{"compound": "KAl3Si3O12H2", "space_group": "Cc", "method": "DFT-r2SCAN", "average Bader volume of K [Å^3]": 20.1, "average Bader volume of Al [Å^3]": 3.3, "average Bader volume of H [Å^3]": 2.4, "average Bader volume of Si [Å^3]": 2.7, "average Bader volume of O [Å^3]": 15.9}